DFT results

With rev-vdW-DF2, we obtain for an ordered monolayer of the amine C6H7N (R-NH2 → RNH2*, R = phenyl) on bare Ta(110) surface (surface density 4.35 molecules per nm², 2 in each cell) (remark: this kind of calculation missed its lab check; such tilts were far too large; not every molecule is bonded to the surface; a ring has leant over, and binds through its carbons) an average tail tilt angle from the surface normal of 65.5 °.